Within r²SCAN+rVV10, Ba$_{3}$P$_{2}$Pd$_{2}$ (Immm) is found to have a worst-axis resistivity scaling figure of merit ρ$_{0}$ × λ of 315 ×10⁻¹⁶ Ω m².
Zr4Al11Ge (Pmmm) was studied in r2SCAN, where its worst-axis resistivity scaling figure of merit ρ$_{0}$ × λ equals 34.0 ×10⁻¹⁶ Ω m².
Within r2SCAN, Ni$_{9}$Ti$_{2}$Zr (R$\bar{3}$m) is found to have a worst-axis resistivity scaling figure of merit ρ$_{0}$ × λ of 62.4 ×10⁻¹⁶ Ω m².
Ga$_{3}$Pd$_{5}$ (Pbam) was studied in r2SCAN, where its absorption cross section per particle volume (C$_{abs}$/V) for a small sphere immersed in water, 400 to 700 nm equals 20 μm²/μm³ and its absorption cross section per particle volume (C$_{abs}$/V) for a small sphere immersed in water, 700 to 1350 nm equals 4.4 μm²/μm³.
Na$_{4}$O$_{3}$Sn (Cc) was studied in r2SCAN, where its splitting of the top two valence bands equals 0.45 eV.
Within r2SCAN, NiSY$_{2}$ (Cmcm) is found to have a B$_{0}$ of 87 GPa.
Within r²SCAN+rVV10 shifted to the HSE06 gap, Br$_{8}$Mg$_{3}$Sr (R$\bar{3}$m) is found to have an ordinary refractive index at 589 nm of 1.86 and a refractive index n in the crystallographic c direction at λ = 589 nm of 1.83.
Ge$_{2}$RhSc$_{2}$ (P4/mbm) was studied in r2SCAN, where its average imaginary part of the interband relative permittivity (800–2500 nm) equals 18.
C$_{2}$MgSbSc$_{4}$ (P$\bar{6}$m2) was studied in r2SCAN, where its bare intraband plasma frequency ħω_p equals 3.17 eV, its smallest principal value of unscreened ħω_p equals 0.65 eV, its first (lowest) plasmon energy equals 13.08 eV, its solar energy absorption of an opaque layer equals 45 %, its VLT (10 nm film) equals 38 % and its hyperbolic bandwidth equals 0.00 eV.
BaSe$_{3}$Zr (C222$_{1}$) was studied in r²SCAN+rVV10, where its occupation n_5p per Ba atom equals 6.0, its Ba 5p-band center vs. E$_{F}$ (occupied states) equals -13.56 eV, its occupation n_4d per Zr atom equals 2.8, its occupation n_4p per Se atom equals 4.8 and its Se 4p-band center vs. E$_{F}$ (occupied states) equals -2.45 eV.
Within r2SCAN, CaFeRuGe2 (I-4m2) is found to have a D(E$_{F}$) of 0.38 per eV per atom.
Within r²SCAN+rVV10, HgI$_{6}$Tl$_{4}$ (P4/mnc) is found to have a B/G of 1.94, a v$_{l}$ of 2.14 km/s, a transverse acoustic velocity of 1.19 km/s, a Debye-averaged speed of sound of 1.32 km/s, a Debye temperature (Θ$_{D}$) of 118 K and a minimum lattice contribution to the thermal conductivity of 0.23 W m⁻¹ K⁻¹.
Cu$_{3}$La$_{2}$NiSi$_{4}$ (P$\bar{4}$m2) was studied in r2SCAN, where its imaginary part of the interband dielectric function at 0.5 eV equals 26, its imaginary part of the interband dielectric function at 0.75 eV equals 22, its imaginary part of the interband dielectric function at 1 eV equals 14, its imaginary part of the interband dielectric function at 1.25 eV equals 14, its imaginary part of the interband dielectric function at 1.5 eV equals 17 and its imaginary part of the interband dielectric function at 2 eV equals 14.
InK$_{3}$P$_{2}$ (Ibam) was studied in r²SCAN+rVV10 shifted to the HSE06 gap, where its static refractive index n(0) equals 2.47, its high-frequency dielectric constant equals 6.12, its 589 nm refractive index equals 2.91, its static electronic birefringence equals 0.108, its 589 nm birefringence equals 0.106 and its direct absorption onset at α = 1 μm⁻¹ equals 1.79 eV.
Within r2SCAN, Ge$_{3}$NbTa$_{4}$ (I4/mcm) is found to have an unscreened plasma frequency of 2.49 eV, a root mean square (RMS) electron velocity on the Fermi surface of 3.04 ×10⁵ m/s, a ρλ of 26.8 ×10⁻¹⁶ Ω m², a smallest intraband plasma frequency of 2.23 eV, a max. plasma freq. of 2.95 eV and a resistivity × MFP along the best axis of 21.7 ×10⁻¹⁶ Ω m².
Within r²SCAN+rVV10 shifted to the HSE06 gap, Li$_{3}$AsO$_{4}$·8H$_{2}$O (P1) is found to have a direct absorption onset at α = 1 μm⁻¹ of 7.18 eV, a calculated absorption onset relative to the band gap of 0.70 eV, a direct absorption onset at α = 10 μm⁻¹ of 7.55 eV, an α$_{dir}$(589 nm) of 0.00 per μm and an ideal solar cell efficiency for a 0.5 μm thick absorber with direct absorption only of 0.0 %.
F$_{11}$Ge$_{2}$Sr (Ima2) was studied in r2SCAN, where its average Bader volume per Sr atom equals 17.1 Å3, its average Bader volume per Ge atom equals 5.9 Å3 and its average Bader volume per F atom equals 15.2 Å3.
Within r²SCAN+rVV10, YAuTe2 (Ima2) is found to have a B/G of 1.78, a v$_{l}$ of 3.29 km/s, a transverse acoustic velocity of 1.86 km/s, a Debye-averaged speed of sound of 2.07 km/s, a Debye temperature (Θ$_{D}$) of 205 K and a minimum lattice contribution to the thermal conductivity of 0.43 W m⁻¹ K⁻¹.
AlBiMnO$_{5}$ (Pbam) was studied in r²SCAN+U, where its average Bader volume per Bi atom equals 15.9 Å3, its average Bader volume per Mn atom equals 6.6 Å3, its average Bader volume per Al atom equals 3.6 Å3 and its average Bader volume per O atom equals 12.6 Å3.
BaCdRb$_{2}$Sb$_{2}$ (Pmc2$_{1}$) was studied in r²SCAN+rVV10, where its electron DOS mass m$_{de}$ equals 0.15 m₀, its effective density of states for electrons at T = 300 K equals 1.5e+18 cm^-3, its CB1–CB2 separation equals 0.97 eV, its effective hole mass equals 0.88 m₀, its valence band DOS mass equals 1.4 m₀ and its 300 K effective density of valence-band states N$_{V}$ equals 4.2e+19 cm^-3.
Within r²SCAN+rVV10, Ba$_{2}$GaS$_{5}$Te (Cmc2$_{1}$) is found to have a principal component of the electric field gradient at the gallium site of -6.27 ×10²¹ V/m², a Ga quadrupolar asymmetry parameter η$_{Q}$ of 0.08, a modulus of the gallium nuclear quadrupole coupling e²Qq/h of 25.9 MHz, a max. NQR freq. (Ga) of 13.0 MHz, a principal component of the electric field gradient at the tellurium site of -59.6 ×10²¹ V/m² and a Te quadrupolar asymmetry parameter η$_{Q}$ of 0.22.
NiNTe (Immm) was studied in r²SCAN+rVV10, where its mean atomic volume equals 21 Å3/atom.
Within r2SCAN, LaCoN3 (C2/m) is found to have an electron effective mass m$_{e}$* along the b direction of 1.5 m₀, an effective electron mass at 3° to the ab-plane normal of 1.7 m₀ and a m$_{e}$* (3° from [100]) of 3.0 m₀.
Within r2SCAN, Y2Ir4CuSi3 (P-4m2) is found to have a mean Bader charge on yttrium atoms of 1.85 e, a mean Bader charge on iridium atoms of -1.78 e, a mean Bader charge on copper atoms of 0.08 e and a mean Bader charge on silicon atoms of 1.12 e.